amorphous SiBCN with 8 at.% H (Si₂₈B₂₄N₅₄C₈H₁₀ model), reaction Si-C + CH3OH → Si-OCH3 + H-C of one molecule with one Si-C bond, at one 1.82 Å bond picked for a low transition state, with the attacked Si bonded to 3 N and 1 C, and the leaving C to 1 B and 2 Si at angles of 106° and 133° to the bond, with the molecule beside it, before it reacts | r²SCAN+rVV10 (remark: the glass is a bond-switching model; other bonds change too) | distance from the attacked Si to the leaving C: 1.82 Å | distance from the attacked Si to the molecule's O: 3.66 Å | distance from the molecule's O to the transferred H: 0.98 Å | distance from the leaving C to the transferred H: 2.82 Å
low-k organosilicate glass (SiCOH) with a 1:3 CH3:Si ratio (Si₃₀C₁₀O₅₅H₃₀ supercell), reaction Si-CH3 + HBr → Si-Br + CH4 of one molecule with one Si-CH3 bond, at one 1.84 Å bond picked for a low transition state, with the attacked Si bonded to 3 O and 1 C, and the leaving C to 3 H and 1 Si at angles of 111°, 111° and 111° to the bond, with the molecule beside it, before it reacts | r²SCAN+rVV10 (remark: the glass is a bond-switching model) | distance from the attacked Si to the leaving C: 1.83 Å | distance from the attacked Si to the molecule's Br: 4.15 Å | distance from the molecule's Br to the transferred H: 1.45 Å | distance from the leaving C to the transferred H: 3.95 Å